Computed values

DFT-r2SCAN gives Ta5Ga3B (P63/mcm, #193) a theoretical bandgap energy of 0.00 eV.
DFT-r2SCAN predicts that HfMn6GaSn5 (P-6m2, #187) has a theoretical bandgap energy of 0.00 eV.
DFT-r2SCAN gives V4Mo2C3As3 (C2/c, #15) a theoretical bandgap energy of 0.00 eV.
DFT-HSE06 predicts that Li4P4O8N4H4·4H2O (P-1) has a theoretical bandgap energy of 6.32 eV.
DFT-HSE06 gives Bi2TeS5 (Cmcm, #63) a theoretical bandgap energy of 0.67 eV.
DFT-HSE06 gives K3LiZn2F8 (P-3m1, #164) a theoretical bandgap energy of 7.16 eV.
r2SCAN+U gives Na2AgCuCl5 (Cmc21, #36) a theoretical bandgap energy of 0.00 eV.
DFT-HSE06 predicts that Cs2PdH4F10 (P21/c) has a theoretical bandgap energy of 4.41 eV.
DFT-HSE06 gives KTaSi3O9 (P-6c2, #188) a theoretical bandgap energy of 6.06 eV.
DFT-HSE06 gives RbKAg2Br4 (I222, #23) a theoretical bandgap energy of 2.58 eV.
DFT-HSE06 predicts that NaCa3SbO6 (R-3c, #167) has a theoretical bandgap energy of 5.14 eV.
DFT-HSE06 gives CaBiS2F (P4/nmm, #129) a theoretical bandgap energy of 1.11 eV.
r2SCAN+rVV10 gives C40H32N2O4 (P-1) a theoretical bandgap energy of 3.97 eV.
DFT-HSE06 gives YCu3Ti4O12 (Im-3) a theoretical bandgap energy of 0.00 eV.
DFT-r2SCAN gives CoCu2Al8 (C2/m, #12) a theoretical bandgap energy of 0.00 eV.
DFT-r2SCAN predicts that Ti4FeRu3 (Pmmm, #47) has a theoretical bandgap energy of 0.00 eV.